At the PET-MAD-S 1.6+D3(BJ) (machine-learned potential) level, ordered MgSe0.5Te0.5 in No. 166 shows a bulk modulus K of 57 GPa.
At the PBEsol level, BiZr2NaTe2 in No. 166 shows a bulk modulus K of 47 GPa.
According to PET-OMat-S (machine-learned potential), ordered Mo0.75W0.25O3 in No. 1 has a bulk modulus K of 41 GPa.
At the PBEsol level, Y3Fe2Cd in P4/mmm shows a bulk modulus K of 65 GPa.
According to PBEsol, PtRh2YB in No. 123 has a bulk modulus K of 203 GPa.
At the rVV10 level, ScNa2O6I in No. 148 shows a bulk modulus K of 120 GPa.
According to PBEsol, ordered Al0.5Ga0.5Pd in No. 63 has a bulk modulus K of 165 GPa.
According to HSE06, GaPtCa2O6 in No. 148 has a bulk modulus K of 181 GPa.
According to Stillinger-Weber (force field), Zn3STeSe in Cc has a bulk modulus K of 81 GPa.
According to PBEsol, Hf2MoN3 in Immm has a bulk modulus K of 300 GPa.
At the HSE06 level, SrYAl3Ga in R3m shows a bulk modulus K of 64 GPa.
At the PET-OMat-S (machine-learned potential) level, Cu8RhNi in No. 10 shows a bulk modulus K of 157 GPa.
According to PBEsol, AlInTe3 in No. 161 has a bulk modulus K of 52 GPa.
According to PBEsol, NiTa in No. 123 has a bulk modulus K of 226 GPa.
At the SevenNet-l3i5 (machine-learned potential) level, In3Ir2Ti3 in No. 189 shows a bulk modulus K of 113 GPa.
According to MACE-MPA-0 (machine-learned potential), Ba2AsI in No. 160 has a bulk modulus K of 17 GPa.